Relaxed structures from a DFT study of a Si dangling bond (backed by two Si and one O) near the interface of HfSiO4 on Si(001)

They can include metastable forms and reference structures, such as a clean host or a free molecule. Learned potentials proposed many of the starting structures, and made any amorphous part.

A reaction's end (FH5Hf19O89Si123), relaxed in r2SCAN:
237
Lattice="10.8885 0 0 0 10.8885 0 -1.2979 0.0441 32.6726" pbc="T T T"
O 9.324 1.429 0.14
O 3.67 6.792 0.177
O 1.153 4.116 0.306
Si 4.893 5.731 0.442
Si 0.146 5.37 0.542
Si 8.167 2.492 0.641
Si 5.787 10.255 0.648
Si 10.428 0.357 0.727
Si 2.162 2.914 0.702
Si 2.6 7.904 0.724
Si 7.505 8.597 0.721
Si 3.887 4.059 1.813
Si 9.316 4.193 1.793
Si 6.487 6.826 1.846
Si 6.598 1.252 1.875
Si 3.874 9.53 1.86
Si 9.267 9.572 1.92
Si 1.059 1.435 2.116
Si 1.128 6.793 2.107
Si 5.224 2.679 3.175
Si 7.9 5.473 3.164
Si 10.592 2.866 3.342
Si 2.54 5.382 3.325
Si 5.149 8.137 3.297
Si 10.611 8.208 3.297
Si 2.508 10.889 3.253
Si 7.951 0.018 3.351
Si 3.849 1.378 4.603
Si 6.573 4.079 4.55
Si 9.231 6.819 4.601
Si 1.131 9.549 4.626
Si 6.542 9.518 4.638
Si 9.281 1.429 4.671
Si 1.126 4.112 4.699
Si 3.841 6.788 4.682
Si -0.222 0.043 5.98
Si 5.19 0.014 5.979
Si 2.481 2.711 6
Si 7.902 2.763 5.995
Si 5.235 5.428 5.974
Si 10.621 5.492 5.985
Si 2.466 8.174 5.998
Si 7.898 8.163 5.997
Si 6.549 1.382 7.334
Si 3.85 4.09 7.329
Si 1.09 6.835 7.349
Si 9.285 9.551 7.311
Si 1.124 1.367 7.379
Si 9.277 4.114 7.356
Si 6.56 6.796 7.372
Si 3.832 9.543 7.356
Si 7.916 0.011 8.67
Si -0.25 2.743 8.714
Si 5.203 2.743 8.692
Si 2.472 5.46 8.668
Si 7.927 5.455 8.74
Si -0.258 8.202 8.691
Si 5.19 8.174 8.718
Si 2.478 10.894 8.735
Si 9.248 1.368 10.048
Si 3.863 1.391 10.055
Si 1.137 4.11 10.054
Si 6.544 4.089 10.083
Si 3.803 6.812 10.063
Si 9.288 6.848 10.066
Si 1.099 9.525 10.077
Si 6.577 9.544 10.062
Si 5.218 0.032 11.409
Si 7.88 2.698 11.436
Si 2.528 2.767 11.407
Si -0.221 5.489 11.395
Si 5.173 5.466 11.423
Si 2.451 8.162 11.448
Si 7.927 8.187 11.444
Si -0.284 10.891 11.394
Si 1.137 1.365 12.653
Si 9.277 4.112 12.677
Si 3.856 9.553 12.737
Si 3.864 4.115 12.842
Si 1.101 6.807 12.847
Si 6.528 6.829 12.776
Si 9.272 9.556 12.823
Si 6.521 1.354 12.865
Si -0.191 2.756 13.935
Si 2.46 0.019 14.037
Si 7.88 5.397 14.052
Si 5.203 8.247 14.146
Si 2.502 5.472 14.215
Si -0.282 8.176 14.196
Si 7.887 10.868 14.222
Si 5.18 2.739 14.259
Si 9.36 1.452 15.298
Si 1.084 4.041 15.429
Si 9.111 6.824 15.437
Si 3.681 1.376 15.517
Si 3.9 6.866 15.55
Si 1.188 9.546 15.471
Si 6.632 4.074 15.587
Si 6.548 9.507 15.688
Si -0.102 0.203 16.636
Si -0.469 5.313 16.587
Si 5.657 5.874 16.726
Si 8.396 2.977 16.785
Si 4.92 10.797 16.831
Si 2.036 2.455 16.904
Si 7.341 7.557 16.875
Si 2.805 8.492 16.87
O 9.398 4.208 17.261
O 0.919 1.288 17.408
O 3.903 9.63 17.561
H 9.985 10.357 17.644
O 0.363 6.216 17.653
O 5.352 0.862 18.098
O 8.221 2.033 18.073
H 5.278 5.543 18.124
O 2.4 3.003 18.382
O 2.248 8.095 18.364
O 7.629 7.575 18.487
Hf 0.595 7.183 19.309
O 3.135 0.654 19.626
Si 4.766 1.02 19.591
O -0.327 0.469 19.842
O 9.939 8.573 19.751
Hf 8.824 1.734 19.935
Hf 3.224 9.425 19.927
Hf 1.504 2.103 19.972
O 9.812 5.893 19.954
O -0.134 3.262 20.11
O 5.072 2.466 20.22
O 7.484 0.406 20.256
O 4.256 5.08 20.312
Hf 8.257 7.301 20.341
O 1.279 9.264 20.279
O 8.305 3.647 20.399
O 1.838 6.23 20.429
O 5.19 10.534 20.422
Si -0.228 9.859 20.499
O 4.051 7.753 20.557
Si 9.697 4.399 20.669
Si 3.372 6.293 20.948
Si 4.222 3.619 21.022
O 2.683 3.163 21.101
O 7.682 9.026 21.233
Si 6.629 10.355 21.395
O 7.081 6.22 21.601
O 1.343 1.003 21.915
O 9.3 1.656 22.101
O 3.123 9.829 22.054
O -0.593 9.909 22.073
O 9.926 4.725 22.244
O 9.314 7.376 22.308
O 4.917 3.871 22.493
O 3.422 6.358 22.54
O 5.778 9.219 22.467
O 6.888 0.572 22.612
Si 2.627 0.347 22.74
O 3.798 1.39 22.956
Si 7.973 1.673 23.114
Hf 4.132 8.168 23.136
Si 9.671 6.038 23.165
Hf 7.369 8.03 23.157
Hf -0.245 0.445 23.301
O 7.332 3.127 23.342
Hf 6.565 5.056 23.302
O 5.75 6.956 23.764
O 8.272 5.921 24.022
O 0.111 6.178 24.043
O 1.791 0.033 24.117
O 2.139 8.05 24.14
Hf 4.579 2.722 24.215
O 8.847 1.018 24.359
O 7.823 9.163 24.649
O 4.363 9.254 24.805
Si 1.318 6.821 24.878
O 5.714 1.344 24.994
O -0.326 10.099 24.993
O 5.628 4.411 25.157
O 2.991 3.131 25.31
O 2.366 5.682 25.312
Hf 1.518 9.447 25.648
Hf 8.76 10.365 25.85
O 0.734 7.697 26.114
Si 2.483 4.36 26.236
Si 4.64 9.226 26.36
Si 5.87 1.114 26.567
O 7.429 0.79 26.942
O 5.611 8.073 26.941
O -0.987 1.05 27.027
O 1.042 4.141 26.965
O 3.135 9.035 27
O 5.11 10.644 26.962
Hf 5.657 4.423 27.219
O 5.48 2.487 27.284
O 3.563 4.631 27.432
O 8.799 9.213 27.468
O 1.2 10.423 27.494
O 7.583 4.656 27.737
Si 0.208 0.678 28.01
Si 5.599 7.695 28.547
O 1.086 1.893 28.635
O 5.104 6.155 28.623
Hf 8.367 1.109 28.735
O 3.467 0.753 28.8
Hf 0.597 3.942 28.819
O 9.502 3.121 28.908
Si 8.599 4.525 28.986
O -0.979 5.532 29.041
Si 8.295 8.928 28.981
Hf 2.89 9.722 28.958
O 7.133 7.793 29.071
O -0.69 0.248 29.324
O 4.515 8.623 29.303
O 5.23 3.84 29.551
O 7.726 10.321 29.557
O 2.451 3.338 29.682
Hf 3.619 5.045 29.693
O 1.534 5.634 29.689
O 1.358 8.531 29.653
Si 2.531 1.633 29.79
O 7.094 2.075 29.794
O 9.599 8.453 29.889
O 7.699 4.532 30.34
Hf 0.035 6.902 30.311
O 1.751 0.185 30.396
Si 6.499 3.408 30.451
Hf 0.153 9.909 30.725
F 3.541 1.828 31.092
H 4.084 0.431 31.404
O 3.996 5.385 31.584
O 4.246 10.401 31.699
O -1.088 6.125 31.753
H 0.459 1.457 31.874
O 1.057 2.22 31.9
O 6.133 3.186 32.006
O 0.483 8.318 32.016
H 6.577 8.304 31.991
O -0.832 10.84 32.142

A reaction's end (FH5Hf19O89Si123), relaxed in r2SCAN:
237
Lattice="10.8885 0 0 0 10.8885 0 -1.2979 0.0441 32.6726" pbc="T T T"
O 9.238 1.418 0.127
O 3.567 6.772 0.094
O 1.04 4.022 0.243
Si 4.812 5.738 0.411
Si 0.112 5.34 0.494
Si 5.674 10.165 0.465
Si 8.084 2.475 0.618
Si 7.445 8.564 0.64
Si 10.332 0.321 0.675
Si 2.531 7.895 0.724
Si 2.094 2.908 0.753
Si 9.246 4.189 1.744
Si 6.48 1.193 1.768
Si 3.816 4.078 1.819
Si 6.413 6.826 1.811
Si 3.83 9.505 1.831
Si 9.176 9.548 1.882
Si 0.98 1.377 2.071
Si 1.067 6.757 2.088
Si 5.158 2.647 3.123
Si 7.83 5.462 3.125
Si 2.451 10.864 3.219
Si 10.526 2.843 3.29
Si 2.476 5.38 3.333
Si 5.097 8.132 3.277
Si 10.534 8.183 3.255
Si 7.849 10.889 3.287
Si 6.508 4.053 4.505
Si 3.782 1.364 4.569
Si 9.197 1.411 4.612
Si 9.161 6.803 4.571
Si 1.064 9.524 4.585
Si 6.477 9.512 4.619
Si 1.052 4.086 4.671
Si 3.785 6.788 4.668
Si 10.595 0.03 5.928
Si 5.178 5.41 5.941
Si 2.417 2.695 5.972
Si 7.841 2.749 5.958
Si 10.554 5.476 5.956
Si 2.401 8.168 5.976
Si 7.837 8.154 5.971
Si 5.123 10.895 5.955
Si 1.055 1.349 7.343
Si 6.489 1.374 7.306
Si 3.788 4.078 7.3
Si 9.213 4.1 7.327
Si 1.028 6.822 7.321
Si 6.5 6.782 7.344
Si 3.767 9.537 7.334
Si 9.228 9.541 7.281
Si 2.416 5.454 8.642
Si 7.861 10.892 8.643
Si -0.309 2.732 8.685
Si 5.145 2.736 8.668
Si 7.869 5.445 8.716
Si -0.315 8.194 8.667
Si 5.131 8.164 8.69
Si 2.414 10.889 8.712
Si 3.802 1.386 10.033
Si 9.194 1.361 10.025
Si 1.081 4.104 10.024
Si 3.749 6.805 10.042
Si 9.231 6.84 10.045
Si 6.521 9.536 10.034
Si 6.488 4.081 10.063
Si 1.043 9.517 10.057
Si 5.166 0.027 11.384
Si 7.83 2.693 11.417
Si 2.474 2.771 11.385
Si -0.273 5.482 11.372
Si 5.123 5.463 11.405
Si 2.401 8.158 11.43
Si 7.868 8.181 11.422
Si -0.336 10.888 11.376
Si 1.084 1.373 12.633
Si 9.227 4.109 12.663
Si 3.812 9.55 12.719
Si 6.47 1.349 12.846
Si 3.813 4.116 12.826
Si 1.051 6.799 12.825
Si 6.476 6.823 12.766
Si 9.215 9.552 12.8
Si -0.246 2.754 13.931
Si 2.425 0.038 14.005
Si 7.839 5.397 14.046
Si 5.153 8.242 14.141
Si 5.14 2.744 14.241
Si 2.455 5.473 14.205
Si -0.336 8.171 14.166
Si 7.835 10.862 14.209
Si 9.301 1.448 15.296
Si 1.04 4.038 15.419
Si 9.074 6.822 15.434
Si 1.136 9.562 15.404
Si 3.654 1.38 15.504
Si 6.59 4.074 15.582
Si 3.844 6.871 15.554
Si 6.508 9.494 15.683
Si -0.144 0.195 16.608
Si -0.507 5.309 16.589
Si 5.613 5.878 16.719
Si 8.35 2.971 16.8
Si 2.727 8.532 16.825
Si 4.889 10.795 16.823
Si 2 2.446 16.885
Si 7.311 7.549 16.893
O 9.353 4.209 17.251
O 0.888 1.275 17.363
O 3.841 9.647 17.524
H 9.969 10.341 17.632
O 0.315 6.192 17.676
O 5.355 0.823 18.106
O 8.203 2.049 18.107
H 5.238 5.523 18.11
O 2.065 8.22 18.289
O 2.365 2.987 18.365
O 7.625 7.555 18.503
Hf 0.575 7.18 19.318
O 3.152 0.66 19.62
Si 4.786 1.015 19.605
O -0.307 0.471 19.846
O 9.914 8.586 19.778
Hf 3.192 9.434 19.896
Hf 8.843 1.742 19.964
Hf 1.519 2.118 19.991
O 9.806 5.906 20.011
O 4.151 7.751 20.093
O 5.094 2.467 20.215
O -0.112 3.286 20.154
O 4.333 5.066 20.242
O 7.512 0.411 20.307
O 1.942 6.267 20.328
Hf 8.238 7.317 20.372
O 1.272 9.231 20.351
O 8.323 3.656 20.453
Si -0.227 9.862 20.519
O 5.206 10.559 20.477
Si 9.712 4.41 20.727
Si 3.515 6.385 20.736
Si 4.252 3.639 21.001
O 2.711 3.189 21.092
O 7.607 9.016 21.282
Si 6.627 10.389 21.452
O 7.047 6.251 21.653
O 1.401 0.972 21.895
O 9.349 1.684 22.112
O 3.175 9.779 22.052
O -0.615 9.929 22.083
O 9.956 4.756 22.301
O 3.628 6.58 22.317
O 9.298 7.388 22.346
O 4.923 3.9 22.486
O 5.746 9.276 22.615
Si 2.684 0.317 22.719
O 6.935 0.594 22.662
O 3.863 1.365 22.909
Si 8.038 1.696 23.133
Si 9.663 6.064 23.223
Hf 7.362 8.043 23.215
Hf -0.165 0.424 23.323
Hf 6.56 5.07 23.323
Hf 4.138 8.211 23.316
O 7.35 3.137 23.369
O 5.748 6.996 23.902
O 2.094 8.013 24.025
O 1.873 0.039 24.11
O 8.252 5.936 24.057
Hf 4.618 2.692 24.186
O 0.041 6.222 24.185
O 8.933 1.035 24.366
O 7.877 9.19 24.666
Si 1.35 6.839 24.882
O 5.726 1.323 25.009
O -0.205 10.057 24.973
O 3.997 9.232 25.144
O 5.648 4.406 25.155
O 2.422 5.662 25.199
O 3.054 3.123 25.305
Hf 1.749 9.461 25.731
Hf 8.897 10.365 25.826
Si 2.549 4.386 26.189
O 0.98 7.701 26.204
Si 5.948 1.121 26.575
Si 4.579 9.27 26.655
O 7.5 0.76 26.918
O 1.106 4.205 26.93
O -0.971 1.165 27.013
O 5.157 10.706 27.047
O 5.667 8.143 27.052
Hf 5.73 4.435 27.196
O 5.603 2.507 27.294
O 1.218 10.573 27.302
O 3.622 4.669 27.401
O 8.958 9.192 27.416
O 3.2 9.1 27.486
O 7.65 4.689 27.743
Si 0.276 0.766 27.93
O 1.176 1.967 28.576
O 5.233 6.132 28.627
Si 5.788 7.658 28.623
Hf 8.447 1.119 28.695
Hf 0.651 4.02 28.781
O 3.567 0.77 28.927
O 9.581 3.179 28.913
Si 8.453 8.913 28.918
Si 8.672 4.579 28.992
O 7.362 7.707 29.024
O -0.905 5.586 29.058
O -0.595 0.287 29.254
Hf 3.248 9.749 29.536
O 7.829 10.292 29.477
O 5.246 3.821 29.56
O 1.617 5.707 29.634
O 4.835 8.533 29.572
O 2.489 3.384 29.745
Hf 3.673 5.102 29.653
Si 2.541 1.689 29.766
O 7.172 2.089 29.77
O -1.113 8.493 29.824
O 1.571 8.641 29.89
O 7.742 4.556 30.341
Si 6.563 3.42 30.407
Hf 0.148 6.975 30.365
O 1.733 0.374 30.48
Hf 0.195 10.028 30.744
O 3.56 1.828 31.281
H 4.336 2.41 31.275
H 3.854 0.82 31.443
O 4 10.335 31.545
O 3.982 5.388 31.57
O -1.025 6.126 31.728
O 6.078 3.146 31.934
H 6.569 8.212 31.941
F 1.147 2.283 32.011
O 0.394 8.384 32.063
O -1.012 10.773 32.067

A reaction's end (FH5Hf19O89Si123), relaxed in r2SCAN:
237
Lattice="10.8885 0 0 0 10.8885 0 -1.2979 0.0441 32.6726" pbc="T T T"
O 9.3 1.479 0.136
O 3.594 6.84 0.088
O 1.218 4.073 0.4
Si 4.833 5.801 0.419
Si 5.642 10.277 0.437
Si 8.142 2.541 0.616
Si 0.206 5.349 0.554
Si 7.461 8.692 0.629
Si 10.408 0.391 0.658
Si 2.552 7.968 0.712
Si 2.271 3.035 1.049
Si 6.511 1.282 1.755
Si 9.311 4.226 1.768
Si 6.464 6.907 1.783
Si 3.854 9.565 1.847
Si 9.226 9.627 1.875
Si 3.938 4.253 2.028
Si 1.04 1.416 2.111
Si 1.113 6.834 2.111
Si 7.88 5.528 3.114
Si 5.25 2.712 3.2
Si 2.495 0.014 3.263
Si 7.878 0.07 3.276
Si 10.572 2.886 3.321
Si 5.132 8.183 3.275
Si 10.567 8.253 3.265
Si 2.501 5.507 3.436
Si 6.589 4.127 4.548
Si 3.829 1.417 4.599
Si 9.229 1.459 4.63
Si 9.199 6.861 4.578
Si 1.097 9.573 4.617
Si 6.517 9.566 4.614
Si 1.087 4.138 4.708
Si 3.842 6.885 4.731
Si 5.167 0.049 5.973
Si 10.623 0.077 5.95
Si 2.457 2.743 5.997
Si 7.897 2.803 5.992
Si 5.224 5.465 5.97
Si 10.581 5.528 5.977
Si 2.436 8.238 6.024
Si 7.869 8.204 5.977
Si 6.529 1.419 7.322
Si 3.83 4.125 7.32
Si 1.063 6.865 7.342
Si 9.259 9.582 7.298
Si 1.088 1.395 7.362
Si 9.257 4.15 7.362
Si 6.542 6.835 7.367
Si 3.807 9.597 7.368
Si 2.442 0.047 8.737
Si 7.891 0.04 8.659
Si -0.272 2.772 8.71
Si 5.178 2.772 8.684
Si 2.447 5.49 8.659
Si 7.899 5.487 8.739
Si -0.287 8.23 8.684
Si 5.162 8.205 8.712
Si 9.224 1.393 10.041
Si 1.116 4.138 10.046
Si 3.834 1.425 10.052
Si 6.518 4.114 10.08
Si 3.778 6.838 10.058
Si 9.262 6.876 10.064
Si 1.072 9.55 10.072
Si 6.552 9.571 10.052
Si -0.312 0.024 11.389
Si 5.19 0.055 11.399
Si 7.854 2.719 11.432
Si 2.501 2.799 11.403
Si -0.248 5.509 11.387
Si 5.144 5.487 11.42
Si 2.424 8.184 11.444
Si 7.893 8.208 11.438
Si 1.11 1.392 12.641
Si 9.253 4.131 12.673
Si 3.836 9.572 12.73
Si 3.836 4.136 12.843
Si 1.074 6.821 12.839
Si 6.499 6.844 12.775
Si 9.238 9.573 12.813
Si 6.493 1.371 12.86
Si -0.224 2.767 13.936
Si 2.442 0.051 14.015
Si 7.854 5.409 14.052
Si 5.171 8.255 14.149
Si 2.469 5.484 14.216
Si -0.319 8.186 14.178
Si 7.853 10.876 14.22
Si 5.155 2.755 14.255
Si 9.323 1.46 15.299
Si 1.059 4.04 15.43
Si 9.089 6.829 15.438
Si 1.154 9.573 15.414
Si 3.669 1.384 15.517
Si 6.606 4.081 15.588
Si 3.858 6.878 15.554
Si 6.527 9.501 15.69
Si -0.13 0.202 16.615
Si -0.5 5.304 16.587
Si 5.624 5.882 16.72
Si 8.361 2.969 16.803
Si 2.736 8.525 16.829
Si 4.898 10.785 16.827
Si 2.016 2.446 16.902
Si 7.322 7.548 16.889
O 9.361 4.207 17.258
O 0.897 1.279 17.387
O 3.854 9.631 17.522
H 9.97 10.34 17.622
O 0.327 6.189 17.664
O 5.357 0.808 18.113
O 8.206 2.03 18.096
H 5.25 5.532 18.112
O 2.073 8.202 18.289
O 2.382 2.975 18.385
O 7.623 7.533 18.5
Hf 0.573 7.155 19.316
O 3.139 0.618 19.614
Si 4.772 0.976 19.607
O -0.318 0.429 19.834
O 9.9 8.548 19.763
Hf 3.187 9.393 19.907
Hf 8.828 1.697 19.958
Hf 1.503 2.069 19.982
O 9.805 5.864 19.994
O -0.122 3.24 20.138
O 4.146 7.706 20.09
O 5.078 2.423 20.227
O 4.317 5.017 20.235
O 7.496 0.361 20.292
O 1.934 6.227 20.316
O 1.257 9.188 20.346
O 8.315 3.615 20.437
Hf 8.232 7.267 20.364
Si -0.242 9.821 20.506
O 5.186 10.512 20.471
Si 9.705 4.367 20.71
Si 3.504 6.34 20.728
Si 4.225 3.594 20.998
O 2.686 3.141 21.099
O 7.584 8.963 21.268
Si 6.609 10.338 21.44
O 7.033 6.194 21.638
O 1.374 0.913 21.89
O 9.333 1.627 22.095
O 3.154 9.726 22.054
O -0.644 9.875 22.066
O 9.95 4.71 22.285
O 3.607 6.529 22.309
O 9.283 7.334 22.335
O 4.888 3.853 22.488
O 6.906 0.55 22.644
O 5.72 9.219 22.604
Si 2.653 0.26 22.72
O 3.82 1.319 22.913
Si 8.02 1.641 23.114
Si 9.645 6.01 23.214
Hf 7.33 7.971 23.19
Hf -0.191 0.356 23.318
O 7.376 3.104 23.339
Hf 6.55 4.997 23.308
Hf 4.12 8.149 23.321
O 5.723 6.932 23.889
O 8.231 5.883 24.042
O 2.065 7.94 24.014
O 1.848 10.864 24.113
Hf 4.509 2.68 24.187
O 0.017 6.156 24.187
O 8.901 0.949 24.338
O 7.821 9.11 24.65
Si 1.334 6.762 24.877
O -0.234 9.958 24.94
O 5.707 1.371 24.966
O 5.584 4.365 25.128
O 2.408 5.585 25.193
O 3.956 9.131 25.166
O 2.976 3.053 25.37
Hf 1.738 9.372 25.729
Hf 8.867 10.264 25.793
Si 2.478 4.34 26.234
O 0.981 7.615 26.21
Si 5.939 1.108 26.52
Si 4.544 9.251 26.678
O 7.458 0.649 26.871
O -1.038 1.095 26.895
O 1.064 4.242 27.003
O 5.07 10.733 26.951
O 5.671 8.166 27.094
Hf 5.681 4.435 27.166
O 5.707 2.498 27.288
O 1.127 10.449 27.29
O 3.586 4.602 27.43
O 8.962 9.099 27.39
O 3.189 9.091 27.535
O 7.556 4.907 27.648
Si 0.202 0.709 27.798
O 1.196 1.941 28.251
Hf 8.394 1.124 28.629
O 9.412 3.237 28.583
O 5.136 6.144 28.652
Si 5.782 7.637 28.65
O 3.656 0.748 28.927
Hf 0.498 3.991 28.855
Si 8.591 4.652 28.859
Si 8.452 8.875 28.897
O 7.364 7.666 29.045
O -0.944 5.599 29.057
O -0.618 0.358 29.191
Si 2.406 1.601 29.372
O 7.842 10.272 29.423
O 5.274 3.802 29.525
O 4.894 8.551 29.625
Hf 3.66 4.987 29.658
O 1.577 5.6 29.704
Hf 3.317 9.74 29.66
O 7.184 2.042 29.815
O 2.569 3.175 29.79
O -1.098 8.5 29.816
O 1.596 8.662 29.93
O 7.73 4.55 30.241
O 1.687 0.497 30.369
Si 6.573 3.398 30.401
Hf 0.167 6.968 30.387
F 0.088 2.939 30.627
Hf 0.186 10.055 30.673
H 0.924 2.615 31.456
O 3.907 5.302 31.596
O 3.858 10.277 31.567
O -0.947 6.086 31.76
H 6.588 8.331 31.933
H 2.5 2.819 31.969
O 6.157 3.237 31.953
O -0.927 10.858 32.047
O 0.381 8.432 32.061
O 1.67 2.419 32.27

A reaction's end (FH5Hf19O89Si123), relaxed in r2SCAN:
237
Lattice="10.8885 0 0 0 10.8885 0 -1.2979 0.0441 32.6726" pbc="T T T"
O 3.541 6.823 0.044
O 9.262 1.474 0.124
O 3.664 1.605 0.132
H 4.567 1.949 0.085
Si 4.81 5.809 0.409
Si 5.674 10.23 0.467
Si 8.1 2.518 0.63
Si 2.193 2.957 0.558
Si 0.105 5.419 0.605
Si 7.461 8.64 0.638
Si 10.359 0.37 0.651
O 1.041 4.121 0.675
Si 2.545 7.963 0.732
Si 6.507 1.245 1.791
Si 3.801 4.161 1.799
Si 9.222 4.243 1.77
Si 6.417 6.899 1.798
Si 1.059 1.454 1.949
Si 3.858 9.552 1.85
Si 9.195 9.613 1.876
Si 1.069 6.881 2.129
Si 5.159 2.724 3.106
Si 7.81 5.52 3.129
Si 2.451 0.038 3.185
Si 10.566 2.868 3.229
Si 7.868 0.045 3.297
Si 2.474 5.45 3.324
Si 5.105 8.17 3.288
Si 10.531 8.278 3.287
Si 3.787 1.418 4.544
Si 6.502 4.11 4.509
Si 9.233 1.466 4.591
Si 1.055 4.126 4.639
Si 9.159 6.856 4.567
Si 1.076 9.608 4.592
Si 6.486 9.556 4.62
Si 3.789 6.832 4.674
Si 5.125 0.058 5.94
Si 10.6 0.087 5.939
Si 7.857 2.796 5.936
Si 10.558 5.513 5.935
Si 2.42 2.743 5.953
Si 5.175 5.455 5.952
Si 2.406 8.224 5.969
Si 7.841 8.198 5.976
Si 1.064 1.404 7.342
Si 6.501 1.418 7.288
Si 3.788 4.115 7.298
Si 9.219 4.144 7.317
Si 6.503 6.825 7.347
Si 1.031 6.862 7.303
Si 3.774 9.585 7.327
Si 9.235 9.584 7.28
Si 7.862 0.043 8.636
Si 2.414 5.492 8.633
Si 2.417 0.041 8.706
Si -0.307 2.777 8.682
Si 5.152 2.77 8.657
Si 7.872 5.481 8.711
Si -0.311 8.226 8.659
Si 5.131 8.206 8.687
Si 3.81 1.419 10.026
Si 9.197 1.396 10.019
Si 1.082 4.142 10.022
Si 3.749 6.838 10.035
Si 9.235 6.873 10.039
Si 1.047 9.549 10.049
Si 6.524 9.572 10.029
Si 6.491 4.112 10.057
Si -0.336 0.026 11.368
Si 5.167 0.057 11.381
Si 7.83 2.721 11.414
Si 2.475 2.8 11.375
Si -0.275 5.513 11.371
Si 5.12 5.491 11.398
Si 2.401 8.187 11.426
Si 7.869 8.21 11.416
Si 1.087 1.396 12.623
Si 9.228 4.134 12.659
Si 3.814 9.574 12.715
Si 6.471 1.373 12.844
Si 3.812 4.138 12.821
Si 1.05 6.825 12.823
Si 6.477 6.847 12.758
Si 9.215 9.576 12.795
Si -0.245 2.772 13.922
Si 2.423 0.057 14.002
Si 7.834 5.415 14.041
Si 5.153 8.261 14.136
Si 5.135 2.762 14.239
Si 2.45 5.49 14.199
Si -0.339 8.193 14.165
Si 7.833 10.88 14.207
Si 9.305 1.464 15.289
Si 1.041 4.047 15.417
Si 9.071 6.836 15.43
Si 1.136 9.58 15.404
Si 3.652 1.391 15.505
Si 3.842 6.885 15.542
Si 6.587 4.086 15.578
Si 6.509 9.506 15.684
Si -0.146 0.21 16.607
Si -0.515 5.312 16.578
Si 5.607 5.889 16.713
Si 8.345 2.976 16.795
Si 2.724 8.535 16.82
Si 4.884 10.798 16.823
Si 2.001 2.455 16.89
Si 7.308 7.554 16.889
O 9.345 4.215 17.25
O 0.882 1.289 17.379
O 3.837 9.646 17.525
H 9.958 10.353 17.62
O 0.31 6.191 17.666
O 5.346 0.822 18.112
O 8.2 2.045 18.099
H 5.227 5.537 18.104
O 2.066 8.208 18.285
O 2.372 2.982 18.375
O 7.618 7.539 18.503
Hf 0.574 7.159 19.312
O 3.142 0.634 19.624
Si 4.775 0.991 19.611
O -0.314 0.441 19.838
O 9.905 8.556 19.77
Hf 3.188 9.404 19.889
Hf 8.833 1.713 19.952
Hf 1.508 2.087 19.977
O 9.803 5.876 20.005
O -0.123 3.252 20.145
O 4.146 7.719 20.087
O 5.083 2.433 20.245
O 7.506 0.375 20.297
O 4.33 5.029 20.259
O 1.94 6.234 20.313
O 1.264 9.201 20.349
O 8.315 3.626 20.45
Hf 8.233 7.28 20.363
Si -0.235 9.832 20.508
O 5.196 10.525 20.471
Si 9.705 4.379 20.72
Si 3.508 6.354 20.731
Si 4.231 3.604 21.019
O 2.69 3.155 21.099
O 7.59 8.976 21.274
Si 6.616 10.352 21.44
O 7.039 6.211 21.653
O 1.383 0.935 21.892
O 9.337 1.642 22.102
O 3.167 9.747 22.054
O -0.634 9.889 22.07
O 9.951 4.722 22.295
O 3.608 6.556 22.312
O 9.286 7.351 22.348
O 4.887 3.865 22.515
O 5.729 9.233 22.611
Si 2.664 0.28 22.717
O 6.913 0.559 22.65
O 3.827 1.341 22.939
Si 8.023 1.656 23.117
Si 9.649 6.024 23.223
Hf 7.336 7.988 23.197
Hf -0.184 0.378 23.312
Hf 6.552 5.018 23.322
Hf 4.124 8.172 23.323
O 7.361 3.109 23.35
O 5.726 6.948 23.897
O 2.071 7.958 24.021
O 8.238 5.893 24.056
O 1.851 10.875 24.104
Hf 4.552 2.677 24.22
O 0.024 6.169 24.195
O 8.905 0.978 24.35
O 7.834 9.122 24.667
Si 1.332 6.789 24.889
O 5.715 1.328 25.001
O -0.231 9.996 24.952
O 5.636 4.366 25.166
O 2.407 5.617 25.223
O 3.962 9.159 25.18
O 3.007 3.087 25.384
Hf 1.749 9.4 25.715
Hf 8.867 10.3 25.793
O 0.97 7.655 26.21
Si 2.531 4.375 26.254
Si 5.933 1.091 26.563
Si 4.546 9.243 26.696
O 7.463 0.663 26.925
O -1.033 1.15 26.94
O 5.073 10.718 27.022
O 1.111 4.265 27.052
O 5.695 8.165 27.078
Hf 5.751 4.409 27.212
O 1.228 10.586 27.218
O 5.639 2.479 27.302
O 3.639 4.641 27.438
O 9.018 9.151 27.4
O 3.199 9.064 27.561
Si 0.229 0.74 27.803
O 7.668 4.689 27.755
O 1.171 1.966 28.381
O 5.24 6.13 28.642
Si 5.849 7.635 28.629
Hf 8.432 1.079 28.682
O 9.584 3.152 28.901
Hf 0.631 4.023 28.895
Si 8.52 8.863 28.9
O 3.608 0.76 29.007
Si 8.679 4.555 29.012
O 7.434 7.651 28.998
O -0.885 5.554 29.126
O -0.554 0.28 29.178
Si 2.397 1.645 29.486
O 5.299 3.803 29.528
O 7.89 10.237 29.47
O 4.961 8.534 29.619
Hf 3.727 5.037 29.68
O 1.648 5.653 29.721
Hf 3.389 9.721 29.685
O 7.18 2.032 29.789
O 2.569 3.244 29.792
O -1.036 8.472 29.814
O 1.656 8.727 29.972
Si 6.569 3.366 30.431
O 7.757 4.502 30.356
Hf 0.209 6.965 30.458
O 1.67 0.617 30.565
Hf 0.198 10.055 30.72
F 0.688 2.945 31.569
O 3.994 5.419 31.573
O 3.894 10.279 31.581
O -0.929 6.072 31.777
H 6.592 8.27 31.946
H 2.187 1.143 31.961
O 6.078 3.158 31.951
O -1.032 10.811 32.001
O 0.368 8.44 32.078
